First-principles data

Formula & System & Theory & Remark & Result \\
\hline
clean (001)-oriented monoclinic HfO2 surface & F atom (bonded to Mo; F-Mo 1.81 Å; one of 2 alike) of intact adsorbed MoF6, surface coverage 0.95 nm⁻² & r2SCAN ΔSCF on r2SCAN+rVV10 geometries & not checked against measurements; the surface is metastable, as it has a lower form; partly dissociated, with a bond stretched by over 18%; at best metastable, as a reacted form is lower; a bond of the surface opens & initial-state contribution to the F 1s core-level shift relative to F bonded to Mo in gas-phase MoF6 -0.23 eV \\
pristine hexagonal La2O3(0001) & F atom (in C4F3; bonded to C; F-C 1.36 Å; one of 2 alike) of reacted hexafluorobutadiene (split into 3 × F (on La) and C4F3 (on La and O)), surface coverage 0.83 nm⁻² & r2SCAN ΔSCF on r2SCAN+rVV10 geometries & not checked against measurements; other products may be lower & initial-state part of the F 1s shift (relative to F bonded to C in gaseous C4F6, a weighted mean over 6 such atoms) -1.39 eV \\
AlN(0001), with NH2 on three in four of the top Al atoms and NH3 on the rest & F atom (in ClF, which has no bond to the surface; bonded to Cl) of reacted ClF3 (split into ClF2 (with no bond to the surface) and F (on H)), coverage 1.00 per nm² & r2SCAN ΔSCF on r2SCAN+rVV10 geometries & not checked against measurements; the slab has an unscreened polarization field; other products may be lower & initial-state effect on the fluorine 1s binding-energy shift with respect to F bound to Cl in gas-phase ClF3, an average over 3 such atoms -3.57 eV \\